DFT results

crystal  space group  system  functional  ΔHf [eV atom⁻¹]  observed
TcP3  Pnma  -  r2SCAN+rVV10  -0.53  -
α-MoSi2  -  -  r2SCAN+rVV10  -0.50  formation enthalpy = -132 kJ/mol
NaRh2Sn  P63/mmc  no spin  r2SCAN meta-GGA  -0.10  -
MgZn2S3  Cc  -  r2SCAN meta-GGA  -1.19  -
CaLaCu3  Cmcm  -  r2SCAN meta-GGA  -0.15  -
LiMg5Ga3  P63/mcm  -  r2SCAN meta-GGA  -0.15  -
FePd2Cu  P4/mmm  -  r2SCAN meta-GGA  -0.13  -
Sc3VO6  R-3  -  r2SCAN+U  -3.59  -